DFT results

Q: What does DFT (LDA) give for TiAg$_3$ (I4/mmm)?
A: The C$_{12}$ is 111.2 GPa, the C$_{13}$ is 136.9 GPa, the C$_{33}$ is 161.5 GPa, the C$_{44}$ is 89.29 GPa, the Poisson's ratio ν$_H$ in the Hill approximation is 0.366 and the polycrystalline longitudinal elastic wave velocity v$_l$ is 4.563 km s⁻¹.

Q: What does DFT-PBEsol give for MgCoIrSn (F-43m) (same cell size and shape as MgRuIrSn)?
A: The C$_{12}$ is 127.8 GPa, the C$_{44}$ is 88.05 GPa, the highest spin magnetic moment among all atomic sites is 0.440 μ_B, the Poisson's ratio ν$_H$ in the Hill approximation is 0.361, the polycrystalline longitudinal elastic wave velocity v$_l$ is 4.249 km s⁻¹ and the S-wave velocity of the polycrystalline material is 1.982 km s⁻¹.